Computed values

RPBE on rescaled r2SCAN geometries gives an isolated [111] nanowire with a diameter of 0.81 nm, made of RhAl [Pm3̄m, #221] (periodic Al₁₀Rh₁₀ cell of 20 atoms, current parallel to the wire, at 300 K) (remark: not checked against measurements) a ballistic conductance of 3.52 G₀, a ballistic conductance per cross-sectional area of 0.519 ×10¹⁵ S/m², a ratio to the bulk's ballistic conductance per area of 1.22 and a ratio to the bulk's conductivity (at the same constant relaxation time) of 0.695. PBEsol on rescaled r2SCAN geometries predicts that a free-standing 1.35 nm diameter [001] nanowire of CuAl2 [I4/mcm] (48 atoms per repeat, as Al32Cu16, 300 K, current along the wire) (remark: not checked against measurements; partly reconstructed from the ideal cut) has a ballistic conductance (Fermi level shifted by -0.2 eV) of 6.80 G₀, a ballistic conductance (Fermi level shifted by -0.1 eV) of 8.02 G₀, a ballistic conductance (Fermi level shifted by +0.1 eV) of 8.06 G₀ and a ballistic conductance (Fermi level shifted by +0.2 eV) of 7.29 G₀. RPBE on rescaled r2SCAN geometries gives a free-standing 0.8 nm diameter [0001] nanowire of Ru [P63/mmc] (16 atoms per repeat, 300 K, current along the wire) (remark: not checked against measurements) a ballistic conductance (Fermi level shifted by -0.2 eV) of 6.76 G₀, a ballistic conductance (Fermi level shifted by -0.1 eV) of 6.50 G₀, a ballistic conductance (Fermi level shifted by +0.1 eV) of 3.98 G₀ and a ballistic conductance (Fermi level shifted by +0.2 eV) of 5.29 G₀. PBEsol on rescaled r2SCAN geometries predicts that an isolated [100] nanowire with a diameter of 0.62 nm, made of TaAs [I4₁md, #109] (periodic Ta₃As₃ cell of 6 atoms, current parallel to the wire, at 300 K) (remark: not checked against measurements) has a ballistic conductance of 5.00 G₀, a ballistic conductance per cross-sectional area of 1.29 ×10¹⁵ S/m², a ratio to the bulk's ballistic conductance per area of 31.9 and a ratio to the bulk's conductivity (at the same constant relaxation time) of 32.3. PBEsol on rescaled r2SCAN geometries predicts that an isolated [110] nanowire with a diameter of 1.29 nm, made of NbAs [I4₁md, #109] (periodic Nb₁₈As₁₈ cell of 36 atoms, current parallel to the wire, at 300 K) (remark: not checked against measurements; partly reconstructed from the ideal cut; the k-mesh may miscount a channel) has a ballistic conductance of 4.90 G₀, a ballistic conductance per cross-sectional area of 0.297 ×10¹⁵ S/m², a ratio to the bulk's ballistic conductance per area of 4.82 and a ratio to the bulk's conductivity (at the same constant relaxation time) of 2.46. PBEsol on rescaled r2SCAN geometries gives an isolated [110] nanowire with a diameter of 0.94 nm, made of NiAl [Pm3̄m, #221] (periodic Al₁₂Ni₁₂ cell of 24 atoms, current parallel to the wire, at 300 K) (remark: not checked against measurements) a ballistic conductance of 8.40 G₀, a ballistic conductance per cross-sectional area of 0.936 ×10¹⁵ S/m², a ratio to the bulk's ballistic conductance per area of 0.907 and a ratio to the bulk's conductivity (at the same constant relaxation time) of 0.687. PBEsol on rescaled r2SCAN geometries gives an isolated [100] nanowire with a diameter of 1.69 nm, made of Mo [Im3̄m, #229] (45 atoms per unit cell, T = 300 K, transport along the wire axis) (remark: not checked against measurements) a ballistic conductance of 33.3 G₀, a ballistic conductance per cross-sectional area of 1.17 ×10¹⁵ S/m², a ratio to the bulk's ballistic conductance per area of 0.892 and a ratio to the bulk's conductivity (at the same constant relaxation time) of 0.498. RPBE on rescaled PBEsol geometries gives a free-standing 0.61 nm diameter [2-1-10] nanowire of Co [P63/mmc] (7 atoms per repeat, 300 K, current along the wire) (remark: not checked against measurements) a ballistic conductance (Fermi level shifted by -0.2 eV) of 6.11 G₀, a ballistic conductance (Fermi level shifted by -0.1 eV) of 6.30 G₀, a ballistic conductance (Fermi level shifted by +0.1 eV) of 6.61 G₀ and a ballistic conductance (Fermi level shifted by +0.2 eV) of 6.19 G₀.